TlSiS3 (#162), +0.5% equibiaxial strain in (0001) by vdW-DF3-opt1 => energy relative to the unstrained cell 0.353 meV/atom, mean in-plane stress, positive in tension 0.599 GPa
γ-TeO2, -3.6% [100] uniaxial strain, lateral dimensions fixed by r2SCAN+rVV10 => energy relative to the unstrained cell 4.228 meV/atom, uniaxial stress, positive in tension -2.519 GPa